Calculated properties

Be<sub>2</sub>CsCl<sub>5</sub> in C2 by r2SCAN0 => average volume per atom 25.5 A^3/atom
Al<sub>2</sub>Mn in P4/mmm by r2SCAN => average volume per atom 16.3 A^3/atom
Rb2HfClBr5 in I4mm by r2SCAN+D3(BJ) => average volume per atom 32.5 A^3/atom
In<sub>4</sub>Sb<sub>3</sub>Bi in P-43m, (001) biaxial strain, ε = +1.5% by PBEsol => average volume per atom 35.9 A^3/atom